Computed values

orthorhombic ordered Ba0.5Sr0.5Pd (space group #26); r²SCAN; reflectance (450 nm) 41 %; reflectance (550 nm) 40 %; reflectance (633 nm) 44 %; reflectance (650 nm) 46 %
β-NiLaSb3; r²SCAN; reflectance (450 nm) 47 %; reflectance (550 nm) 51 %; reflectance (633 nm) 53 %; reflectance (650 nm) 54 %
tetragonal InPt6Zr (space group #123); r²SCAN; reflectance (450 nm) 63 %; reflectance (550 nm) 57 %; reflectance (633 nm) 60 %; reflectance (650 nm) 60 %
hexagonal GaInPt (space group #189); r²SCAN; reflectance (450 nm) 52 %; reflectance (550 nm) 72 %; reflectance (633 nm) 75 %; reflectance (650 nm) 75 %
orthorhombic PdTe4 (space group #53); r2SCAN+rVV10; reflectance (450 nm) 64 %; reflectance (550 nm) 62 %; reflectance (633 nm) 65 %; reflectance (650 nm) 65 %
monoclinic PtIr2Rh8 (space group #12); r²SCAN; reflectance (450 nm) 78 %; reflectance (550 nm) 82 %; reflectance (633 nm) 81 %; reflectance (650 nm) 81 %
Sb2S (space group P-3m1); r2SCAN+rVV10; reflectance (450 nm) 57 %; reflectance (550 nm) 55 %; reflectance (633 nm) 53 %; reflectance (650 nm) 52 %
hexagonal TiPr3Sb5 (space group #193); r2SCAN+rVV10; reflectance (450 nm) 50 %; reflectance (550 nm) 49 %; reflectance (633 nm) 54 %; reflectance (650 nm) 53 %